Holes in Sr2SnBiP (P21/m) was studied in HSE06 + spin-orbit coupling, where its maximum S²σ/τ at 300 K equals 5.1 ×10¹⁰ W/(m K² s), its maximum S²σ/τ at 600 K equals 12 ×10¹⁰ W/(m K² s) and its maximum S²σ/τ at 900 K equals 19 ×10¹⁰ W/(m K² s).
Within r2SCAN+rVV10, NiPtS4 (No. 10) (T/K = 600) is found to have a frequency at 50% cumulative lattice thermal conductivity for 100 nm grains of 93 1/cm and a frequency at 90% cumulative lattice thermal conductivity for 100 nm grains of 176 1/cm.
Within HSE06 + spin-orbit coupling, holes in Sc(NH3)Br3 (P-1) is found to have a Seebeck coefficient S at T = 300 K and doping concentration 1e+18 cm⁻³ of 573 μV/K, a Seebeck coefficient S at T = 300 K and doping concentration 1e+19 cm⁻³ of 376 μV/K, a Seebeck coefficient S at T = 300 K and doping concentration 1e+20 cm⁻³ of 190 μV/K and a Seebeck coefficient S at T = 300 K and doping concentration 1e+21 cm⁻³ of 45 μV/K.
Within r²SCAN, MgZn2CrN4 (No. 31) (remark: signs depend on the cell's orientation) is found to have a piezoelectric strain constant d15 of 1.4 pC/N, a piezoelectric strain constant d24 of 9.4 pC/N, a piezoelectric strain constant d31 of 4.3 pC/N, a piezoelectric strain constant d32 of 1.1 pC/N and a piezoelectric strain constant d33 of -5.2 pC/N.
Within r2SCAN+rVV10, RbSc5Te8 (No. 12) (T/K = 600) is found to have a κ-weighted median phonon group velocity for transport along the most conductive direction of 1.2 km s⁻¹ and a median heat-carrier lifetime in the most thermally conductive direction of 2.3 ps.
Ba4CaS5 (No. 166) was studied in r2SCAN+rVV10 and r2SCAN, where its frequency of the most intense IR-active phonon equals 160 1/cm, its integrated intensity of the strongest infrared absorption band equals 1904 km/mol, its total integrated IR intensity equals 3912 km/mol and its highest polar LO phonon frequency equals 287 1/cm.
Within r²SCAN, SrGaSbO5 (No. 15) is found to have an rms displacement u_rms of Sr along [100] at T = 298 K of 0.107 Å, a b-axis RMS displacement of Sr at 298 K of 0.070 Å, an rms thermal displacement of Sr atoms parallel to c at 298 K of 0.141 Å, an rms displacement u_rms of Ga along [100] at T = 298 K of 0.069 Å, a b-axis RMS displacement of Ga at 298 K of 0.064 Å and an rms thermal displacement of Ga atoms parallel to c at 298 K of 0.073 Å.
Within r²SCAN, Cu3In3O8 (P21/c) (remark: without LO-TO splitting) is found to have a highest Γ-point phonon frequency of 648 1/cm.
La3FeAlS7 (No. 173) was studied in r2SCAN and HSE06, where its high-frequency dielectric constant equals 6.14, its ε0 − ε∞ equals 11.6, its refraction index equals 2.48, its optical anisotropy Δn equals 0.003, its below-bandgap Fresnel reflectance equals 0.181 and its high-frequency polarizability α∞ equals 41.3 Å³ per formula unit.
Zn5SeS4 (P3m1) (at 300 K) was studied in r²SCAN, where its frequency at 50% cumulative lattice thermal conductivity for 100 nm grains equals 69 1/cm and its frequency at 90% cumulative lattice thermal conductivity for 100 nm grains equals 134 1/cm.
MgAl2S4 (No. 62) was studied in r²SCAN, where its mean energy of the longitudinal polar phonons equals 53 meV.
Within r²SCAN, Pt2Te (No. 194) is found to have a D(EF) with spin-orbit interaction of 0.53 per eV per atom.
Electrons in InS (No. 166) was studied in r2SCAN + spin-orbit coupling, where its Seebeck coefficient S at T = 300 K and doping concentration 1e+18 cm⁻³ equals -277 μV/K, its Seebeck coefficient S at T = 300 K and doping concentration 1e+19 cm⁻³ equals -109 μV/K and its Seebeck coefficient S at T = 300 K and doping concentration 1e+20 cm⁻³ equals -29 μV/K.
Holes in tetragonal SrC2 was studied in HSE06 + spin-orbit coupling, where its maximum S²σ/τ at 300 K equals 15 ×10¹⁰ W/(m K² s), its maximum S²σ/τ at 600 K equals 44 ×10¹⁰ W/(m K² s) and its maximum S²σ/τ at 900 K equals 66 ×10¹⁰ W/(m K² s).
BaCa2P2 (No. 164) was studied in r2SCAN+rVV10, where its ΔE_hull equals 0.0 meV/atom, its cohesive energy equals 4.11 eV per atom and its calculated density equals 3.04 g/cm³.
SrAg2TiS4 (I222) was studied in r²SCAN, where its highest polar LO phonon frequency equals 440 1/cm.